{"formula": "UCuGa", "sg": "P63/mmc", "xc": "r2SCAN", "electron occupation of the 4s subshell per gallium atom": 1.0, "gallium 4s band centre (filled states only, Fermi level at zero) [eV]": -6.58, "electron occupation of the 4p subshell per gallium atom": 2.0, "gallium 4p band centre (filled states only, Fermi level at zero) [eV]": -2.54}
{"formula": "Hf2ZrBi", "sg": "P4/mmm", "xc": "r2SCAN", "electron occupation of the 6p subshell per bismuth atom": 3.6, "bismuth 6p band centre (filled states only, Fermi level at zero) [eV]": -3.53}
{"formula": "La2Cu4Ga3Al", "sg": "P-4m2, No. 115", "xc": "r2SCAN", "electron occupation of the 4s subshell per gallium atom": 1.3, "gallium 4s band centre (filled states only, Fermi level at zero) [eV]": -6.34, "electron occupation of the 4p subshell per gallium atom": 2.5, "gallium 4p band centre (filled states only, Fermi level at zero) [eV]": -2.38, "electron occupation of the 3p subshell per aluminum atom": 2.3, "aluminum 3p band centre (filled states only, Fermi level at zero) [eV]": -2.81}
{"formula": "La2PdAu2", "sg": "C2/m, No. 12", "xc": "r2SCAN", "electron occupation of the 5d subshell per lanthanum atom": 2.1, "lanthanum 5d band centre (filled states only, Fermi level at zero) [eV]": -2.48, "electron occupation of the 4f subshell per lanthanum atom": 0.2, "lanthanum 4f band centre (filled states only, Fermi level at zero) [eV]": -2.47, "electron occupation of the 4d subshell per palladium atom": 9.3, "palladium 4d band centre (filled states only, Fermi level at zero) [eV]": -3.15}
{"formula": "MgMnAu2", "sg": "P4/mmm, No. 123", "xc": "r2SCAN", "electron occupation of the 3d subshell per manganese atom": 5.5, "manganese 3d band centre (filled states only, Fermi level at zero) [eV]": -3.45, "electron occupation of the 5d subshell per gold atom": 9.8, "gold 5d band centre (filled states only, Fermi level at zero) [eV]": -5.12}
{"formula": "TlNiP3O9", "sg": "R3, No. 146", "xc": "r2SCAN+U", "electron occupation of the 6s subshell per thallium atom": 2.0, "centroid of the occupied Tl 6s PDOS (E_VBM = 0) [eV]": -1.70, "electron occupation of the 6p subshell per thallium atom": 0.4, "centroid of the occupied Tl 6p PDOS (E_VBM = 0) [eV]": -3.53, "electron occupation of the 3d subshell per nickel atom": 8.2, "centroid of the occupied Ni 3d PDOS (E_VBM = 0) [eV]": -1.75}
{"formula": "NbFeSn2", "sg": "I4mm", "xc": "r2SCAN", "electron occupation of the 4d subshell per niobium atom": 4.4, "niobium 4d band centre (filled states only, Fermi level at zero) [eV]": -2.39, "electron occupation of the 3d subshell per iron atom": 6.8, "iron 3d band centre (filled states only, Fermi level at zero) [eV]": -2.49, "electron occupation of the 5s subshell per tin atom": 1.4, "tin 5s band centre (filled states only, Fermi level at zero) [eV]": -8.02}
{"formula": "MnRh4In3", "sg": "P4/mmm, No. 123", "xc": "r2SCAN", "electron occupation of the 3d subshell per manganese atom": 5.4, "manganese 3d band centre (filled states only, Fermi level at zero) [eV]": -3.00, "electron occupation of the 4d subshell per rhodium atom": 8.5, "rhodium 4d band centre (filled states only, Fermi level at zero) [eV]": -2.44, "electron occupation of the 5s subshell per indium atom": 1.0, "indium 5s band centre (filled states only, Fermi level at zero) [eV]": -6.83}
{"formula": "HfZr6Ti", "sg": "Amm2, No. 38", "xc": "r2SCAN", "electron occupation of the 5d subshell per hafnium atom": 3.0, "hafnium 5d band centre (filled states only, Fermi level at zero) [eV]": -1.61, "electron occupation of the 4d subshell per zirconium atom": 3.1, "zirconium 4d band centre (filled states only, Fermi level at zero) [eV]": -1.61, "electron occupation of the 3d subshell per titanium atom": 2.7, "titanium 3d band centre (filled states only, Fermi level at zero) [eV]": -1.25}
{"formula": "CaIn2P2", "sg": "P63/mmc, No. 194", "xc": "r2SCAN", "electron occupation of the 5s subshell per indium atom": 1.1, "centroid of the occupied In 5s PDOS (E_VBM = 0) [eV]": -6.32, "electron occupation of the 5p subshell per indium atom": 1.8, "electron occupation of the 3p subshell per phosphorus atom": 4.2, "centroid of the occupied P 3p PDOS (E_VBM = 0) [eV]": -3.07}
{"formula": "Ga2AsS4", "sg": "P4/nnc", "xc": "r2SCAN", "electron occupation of the 3p subshell per sulfur atom": 4.5, "centroid of the occupied S 3p PDOS (E_VBM = 0) [eV]": -2.59}
{"formula": "AgZnSn", "sg": "I4/mmm", "xc": "r2SCAN", "electron occupation of the 4d subshell per silver atom": 9.8, "silver 4d band centre (filled states only, Fermi level at zero) [eV]": -5.31, "electron occupation of the 3d subshell per zinc atom": 10, "zinc 3d band centre (filled states only, Fermi level at zero) [eV]": -7.95, "electron occupation of the 5s subshell per tin atom": 1.6, "tin 5s band centre (filled states only, Fermi level at zero) [eV]": -6.92}